compound & space group & case & theory & remark & result \\
\hline
CdI2-type HfS2 & - & -0.8% (0001) biaxial strain & PBE+D3(BJ) & - & E(ε) − E(0) 1.614 meV per atom; average in-plane stress (σ_xx + σ_yy)/2 (tensile > 0) -1.412 GPa \\
gamma''-FeN & - & -2.4% (001) biaxial strain & PET-MAD-S 1.6 (machine-learned potential) & - & E(ε) − E(0) 9.310 meV per atom; average in-plane stress (σ_xx + σ_yy)/2 (tensile > 0) -6.829 GPa \\
orthorhombic NiGe & - & +1.6% axial strain in the [100] direction & PET-MAD-S 1.6 (machine-learned potential) & - & E(ε) − E(0) 0.878 meV per atom; uniaxial stress (+ tensile, − compressive) 1.329 GPa \\
GaBP2 & R3m, #160 & (0001) biaxial strain, ε_∥ = +1.6%, ε_⊥ = 0 & PET-OMat-S (machine-learned potential) & - & E(ε) − E(0) 5.893 meV per atom; average in-plane stress (σ_xx + σ_yy)/2 (tensile > 0) 3.587 GPa \\
SnSSe & C2/m & -1% uniaxial strain along [010] & PET-OMAD-S+D3(BJ) (machine-learned potential) & - & E(ε) − E(0) 0.665 meV per atom; uniaxial stress (+ tensile, − compressive) -0.952 GPa \\
ZnCd2Te3 & Imm2, #44 & +1.5% axial strain in the [001] direction & PBE & - & E(ε) − E(0) 0.697 meV per atom; uniaxial stress (+ tensile, − compressive) 0.447 GPa \\
cubic BaTiO3 & Pm-3m & -1.6% uniaxial strain along [110] & SevenNet-l3i5 (machine-learned potential) & - & E(ε) − E(0) 2.728 meV per atom; uniaxial stress (+ tensile, − compressive) -4.188 GPa \\
TaTi & Cmmm, #65 & -2.4% axial strain in the [100] direction & EAM (force field) & - & E(ε) − E(0) 2.080 meV per atom; uniaxial stress (+ tensile, − compressive) -1.517 GPa \\
Mn3SnC & Pm-3m & -1% biaxial strain in the (001) plane & PET-OMat-S (machine-learned potential) & - & E(ε) − E(0) 2.419 meV per atom; average in-plane stress (σ_xx + σ_yy)/2 (tensile > 0) -3.391 GPa \\
NbTaK2O6 & R3m, #160 & -2.25% (0001) biaxial strain & rev-vdW-DF2 & - & E(ε) − E(0) 14.22 meV per atom; average in-plane stress (σ_xx + σ_yy)/2 (tensile > 0) -7.716 GPa \\
GeSi2O6 & C222, #21 & +3% axial strain in the [001] direction & PBEsol & - & E(ε) − E(0) 3.223 meV per atom; uniaxial stress (+ tensile, − compressive) 2.504 GPa \\
TiHfSrBaO6 & F-43m, #216 & -1.6% (001) biaxial strain & PBEsol & doubtful & E(ε) − E(0) 8.877 meV per atom \\
orthorhombic MgGeN2 & - & -0.75% (001) biaxial strain & PET-OMat-S (machine-learned potential) & - & E(ε) − E(0) 1.405 meV per atom; average in-plane stress (σ_xx + σ_yy)/2 (tensile > 0) -2.518 GPa \\
NiPdGe2 & Pmn2_1, #31 & -1% axial strain in the [001] direction & MACE-MPA-0 (machine-learned potential) & - & E(ε) − E(0) 0.384 meV per atom; uniaxial stress (+ tensile, − compressive) -0.815 GPa \\
paraelectric NbLiO3 & - & -3% (11-20) biaxial strain & PBE & - & E(ε) − E(0) 20.94 meV per atom; average in-plane stress (σ_xx + σ_yy)/2 (tensile > 0) -10.30 GPa \\
Mn2P2S3Te3 & - & atomically thin sheet, both in-plane lattice constants changed by +2% & SevenNet-0 (machine-learned potential) & - & E(ε) − E(0) 3.812 meV per atom; mean in-plane stress (σ_xx + σ_yy)/2 (negative in compression) 0.821 N/m \\
Na2H2OTe & Pm, #6 & -1% axial strain in the [010] direction & PBEsol & - & E(ε) − E(0) 0.268 meV per atom; uniaxial stress (+ tensile, − compressive) -0.389 GPa \\
Ga3InN3Sb & P3m1, #156 & +2% (0001) biaxial strain & GFN1-xTB (tight binding) & - & E(ε) − E(0) 7.817 meV per atom; average in-plane stress (σ_xx + σ_yy)/2 (tensile > 0) 3.752 GPa \\
BiSbSTe2 & - & atomically thin sheet, both in-plane lattice constants changed by -1% & PBE & - & E(ε) − E(0) 1.904 meV per atom; mean in-plane stress (σ_xx + σ_yy)/2 (negative in compression) -0.861 N/m \\
L12 PtFe3 & Pm-3m, #221 & (001) biaxial strain, ε_∥ = +2%, ε_⊥ = 0 & PBE & doubtful & E(ε) − E(0) 11.44 meV per atom \\
Na2Te & Fm-3m, #225 & +0.8% axial strain in the [111] direction & MACE-MPA-0+D3(BJ) (machine-learned potential) & - & E(ε) − E(0) 0.202 meV per atom; uniaxial stress (+ tensile, − compressive) 0.262 GPa \\
stannite SnMnCu2S4 & - & +3% (110) biaxial strain & MACE-MPA-0 (machine-learned potential) & - & E(ε) − E(0) 11.90 meV per atom; average in-plane stress (σ_xx + σ_yy)/2 (tensile > 0) 3.038 GPa \\
AlScN2 & P3m1, #156 & +3.6% strain along the [11-20] axis, no transverse cell relaxation & PBE & - & E(ε) − E(0) 12.16 meV per atom; uniaxial stress (+ tensile, − compressive) 8.532 GPa \\
AlGaN2 & P3m1, #156 & +1% (11-20) biaxial strain & PBEsol & - & E(ε) − E(0) 2.650 meV per atom; average in-plane stress (σ_xx + σ_yy)/2 (tensile > 0) 3.959 GPa \\